Simulation summary

When ordered Al₀.₈Ga₀.₂As (I4̄, tetragonal) is calculated with PBEsol, the E_form is -0.41 eV/atom.